First-principles data

With optB86b-vdW on r2SCAN geometries, we obtain for the Gaᵢ defect in Mo₃Si (molybdenum silicide) (space group Pm-3n, cubic) (remark: not checked against measurements) a Ga defect formation energy (reference: elemental bulk Ga) of 5.96 eV. With r2SCAN on r2SCAN+rVV10 geometries, we obtain for an F atom (bonded to 3 La of the surface) of reacted F2 (split into 2 × F (on La)) on bare hexagonal La2O3(0001) (coverage 0.83 per nm²) (remark: other products may be lower) a F Bader charge (ground state) of -0.81 e. Calculations on the reaction MoO(OH)Br2* → MoOBr2* + OH* on Si-terminated Mo5Si3(110) with r2SCAN+rVV10//rev-vdW-DF2 (remark: the same calculation in rev-vdW-DF2 missed its lab check) yield a forward barrier E_a,fwd, referenced to the adsorbed reactant of 0.40 eV. Calculations on the reaction Al(CH3)Cl2* → Al(CH3)Cl* + Cl* on Al-terminated NiAl(100) with rev-vdW-DF2 (remark: this method puts whole depositions too far uphill) yield a reaction energy with each species adsorbed separately of 0.03 eV. Calculations on the reaction AlCpI* → AlI* + (Cp)* on Al-terminated D023-ZrAl3(110) with harmonic transition-state theory on RPBE//rev-vdW-DF2 yield a log10 k_fwd (s⁻¹) at 200 °C of 9.3, a log10 k_fwd (s⁻¹) at 300 °C of 9.8, a log10 k_fwd (s⁻¹) at 400 °C of 10.2 and a log10 k_b (s⁻¹ per site, unit coverages) at 300 °C of 10.4. Calculations on the band of the O-H stretch of hydrogen-bonded OH bonded to Si (one mode per cell) at the reacting site after the step O-SiMe3* + MoO2Cl2 → O-MoO2Cl* + SiMe3Cl (earlier: SiMe3(NMe2) binds at O-H and loses NMe2 as HNMe2) on hydroxylated α-cristobalite SiO₂(101) (single silanols, 4.9 OH/nm²) (cell covering 1.6 square nanometres) with PBEsol (remark: the product may have lower forms) yield a mean length of the bonds involved in the stretch of 0.992 Å. With HSE06 on r2SCAN+rVV10 geometries, we obtain for a bilayer of boron phosphide on MoSSe (S-Mo-Se from the bottom) in AbA Cb stacking (site letters run upward, cations lowercase and anions uppercase, layers constrained to equal in-plane lattice constants) (remark: not checked against measurements) a calculated bandgap energy of 1.16 eV. With r2SCAN+rVV10, we obtain for the TaC/Ga₀.₆₇Sc₀.₃₃N/TaC stack in short circuit ((0001)-oriented wurtzite film, C-terminated (111) electrodes) (TaC in the rock-salt structure constrained to the film's in-plane cell, ordered alloy 8 cationic layers thick with minority cations along zigzag chains, one domain, sharp interfaces, polarization directed away from the electrode next to the first layer) (remark: not checked against measurements) a layer-averaged cation Bader charge (cation layer 7) of 1.69 e and a layer-averaged cation Bader charge (cation layer 8) of 1.66 e. Calculations on interstitial Cl in amorphous In-Ga oxide (In:Ga = 1:2) (at a site where it rests at charge -1 as a chloride ion, with Cl bonded to Ga at 2.18 Å, Fermi level at the conduction band minimum, against ½Cl2) with r²SCAN (remark: a learned potential made the glass; not checked against measurements; one site in one model; includes a lasting rearrangement of the glass) yield a formation energy in charge state -1 of -0.79 eV. With LAK on r2SCAN geometries, we obtain for an O atom (neighbours Ga at 1.84 Å (which has 4 O), Ga at 1.89 Å (4 O), Ga at 1.95 Å (5 O); 2.39 Å from the defect) at an O vacancy holding one H (charge +1; as H on metal; the missing O was bonded to 4 Ga; nearest metals Ga at 1.9 Å, Ga at 2.2 Å, Ga at 2.3 Å, Ga at 2.5 Å and Ga at 3.3 Å) in amorphous In-Ga-O with In:Ga = 1:5 (remark: such values missed their lab check; a learned potential made the glass) a ¹⁷O C_Q of 6.10 MHz and an electric field gradient asymmetry parameter of 0.47. Calculations on an O atom (bonded to 2 In and 2 Zn; 2.77 Å from the defect) at interstitial H (charge +1; as a hydroxyl; nearest metals In at 2.5 Å, In at 2.6 Å, In at 2.7 Å, Ga at 2.7 Å and Zn at 3.0 Å) in amorphous In-Ga-Zn-O (In:Ga:Zn = 5:1:6) with HSE06 on r2SCAN geometries (remark: such values missed their lab check; a learned potential made the glass; the sign means little, as η is near 1) yield a ¹⁷O C_Q of -2.27 MHz. With r2SCAN+rVV10, we obtain for the reaction O-H* + (O)2SiCl2* → (O)3SiCl* + HCl (later ligand exchange; following O-H* + SiCl4 → O-SiCl3* + HCl and then O-H* + O-SiCl3* → (O)2SiCl2* + HCl; the grafted Si is bonded to three O of the surface) on hydroxylated monoclinic HfO2(001), with 7.6 bridging OH per nm² (1.06 nm² cell) (remark: the saddle covers only part of the step; the saddle may be that of another motion) a TS bond length of the new H-Cl bond of 1.41 Å, a TS bond length of the scissile O-H bond of 1.40 Å, a TS bond length of the scissile Si-Cl bond of 4.20 Å and a TS bond length of the scissile Hf-Cl bond of 6.32 Å. With HSE06 ΔSCF, we obtain for an As atom (bonded to 2 Ga at 2.48 to 2.54 Å and 1 As at 2.48 Å; 0.0 Å from the defect's centre; 1.2 Å into the GaAs from the interface) at an As dangling bond (backed by two Ga and one As) (charge -1; 1.2 Å into the GaAs from the interface) in a stack of As-terminated GaAs(001) capped with Al₂O₃ (remark: atoms' shifts narrowly missed their lab check; one small model of the interface) an As 3d core-level shift relative to the same atom in the defect-free structure of -1.33 eV. With PBEsol, we obtain for a single Cu adatom on the Al(111) surface whose outermost layer is one-quarter Ge (remark: the same calculation in r2SCAN+rVV10 missed its lab check on metal adatoms; the adatom is metastable, as it's lower once it enters or rearranges the surface; the added element's arrangement is assumed) an adatom adsorption energy, E_ads = E(slab+atom) − E(slab) − E(atom) of -3.161 eV. Calculations on a Cl atom (bonded to Mo; Cl-Mo 2.25 Å; one of 2 alike) of intact adsorbed MoOCl4 on silicon (100) surface in the 2×1 reconstruction with one hydrogen atom bonded to each dimer atom (coverage = 0.85/nm2) with r2SCAN ΔSCF on r2SCAN+rVV10 geometries (remark: not checked against measurements; partly dissociated, with a bond stretched by over 18%; at best metastable, as a reacted form is lower; a bond of the surface opens) yield a Cl 2p3/2 CLS in the initial-state approximation, relative to Cl bonded to Mo in isolated MoOCl₄ molecules of -1.23 eV. Calculations on the gas-phase dissociative ionization e⁻ + GeEt4 → GeEt3 + C2H5⁺ + 2 e⁻ with CCSD(T)//ωB97X-D3(BJ) (remark: not checked against measurements) yield a thermodynamic energy threshold E_thr at 0 K of 11.43 eV.